First-principles data

A surface Co atom (bonded to 9 Co, and to Cl and Si of the adsorbate; 0.1 Å above the adsorbate-free surface's top heavy atom; one of 2 alike) beside the adsorbed product of the step SiCl4 → SiCl3* + Cl* on clean Co(0001) (surface concentration Γ = 1.19 nm⁻²) was studied in RPBE ΔSCF on r²SCAN+rVV10 geometries (remark: its lab check passed, but had no case like this; its calibration, in a metal, may not carry over; the product may have lower forms; about the mean of a spin-split line), where its BE(Co 2p3/2) relative to the Fermi edge with single-line experimental calibration equals 778.12 eV. W_2 cluster on bare TiSi2(001) with the C54 (Strukturbericht) structure (lowest-energy geometry found, no chemical reaction with the support) was studied in r²SCAN+rVV10 (remark: this method missed its lab check; rests on an intact structure that is metastable against reacting with the surface; the thin slab distorts; the surface is metastable, as it has a lower form), where its cluster binding energy per atom vs. separated adatoms on the surface (positive = bound) equals 0.67 eV, its energy required to detach a single atom from the cluster onto the bare surface as an isolated adatom equals 1.34 eV, its E_f/atom, referenced to the bulk metal equals 2.60 eV and its Eb = (E_slab + n E_atom − E_cluster/slab)/n equals 5.75 eV. Within r²SCAN, B4 Zn0.67Mg0.33O with 8.33% S occupancy of the anion site (zero pressure, single Zn32Mg16O44S4 SQS realization, uniform (no nucleation or domain walls) switching through the layered hexagonal structure) (remark: the same calculation in r2SCAN+rVV10 missed its lab check; real films switch at far lower fields) is found to have a forward-switching intrinsic Ec, from the steepest gradient of the energy–polarization path of 16.3 MV/cm and an Ec (intrinsic, max. path slope, backward) of 15.4 MV/cm. a single interstitial Y atom in a-HfO2 (EF halfway between the valence and conduction band edges) was studied in r²SCAN (remark: not checked against measurements; a learned potential made the glass), where its lowest-energy charge state equals 3 e. Within ωB97M-V//ωB97X-D3(BJ), the gas-phase abstraction Al(CH3CH(CH3)O)(CH3)2 + NH2 → Al(CH3CH(CH3)O)(CH2)(CH3) + NH3 is found to have an enthalpy of reaction at 298 K of -32.7 kJ/mol, a free enthalpy of reaction ΔrG at 100 °C and 1 bar of -30.9 kJ/mol, a free enthalpy of reaction ΔrG at 200 °C and 1 bar of -30.8 kJ/mol, a free enthalpy of reaction ΔrG at 300 °C and 1 bar of -30.8 kJ/mol and a free enthalpy of reaction ΔrG at 400 °C and 1 bar of -30.8 kJ/mol. F at the Σ5 (001) twist boundary in face-centred cubic Rh (solute on the Rh site 0.5 Å away from the interface plane, boundary area of 0.72 nm² per solute atom) was studied in r²SCAN (remark: this method missed its lab check), where its ΔE_seg (bulk Rh substitutional reference, negative = exothermic segregation) equals -1.37 eV. Within RPBE//r²SCAN+rVV10, the ligand transfer O* + PF5 → O-PF4* + F*, which hands F to a top Zn atom (originally bonded to 3 O) on bare wurtzite ZnO(10-10) (1.34 nm² cell) (remark: not checked against measurements) is found to have an activation energy from the adsorbed state of 0.27 eV, a transition-state energy vs. reactants at infinite separation of -0.34 eV and a reverse barrier of 0.51 eV. A missing oxygen atom complexed with substitutional yttrium on the zirconium site in HfZrO4 in No. 7 (polar o-phase, (001) planes stacked Hf/Zr/Hf/Zr, q = 0, spin state S = 1/2, O site with a first shell of 1 Hf + 2 Zr at d_avg = 2.11 Å, local symmetry ~C1) was studied in DD-PBE0 on HSE06 geometries, where its total net spin on hafnium atoms equals 0.26 electrons, its total net spin on oxygen atoms equals 0.35 electrons, its total net spin on yttrium atoms equals 0.20 electrons and its total net spin on zirconium atoms equals 0.19 electrons.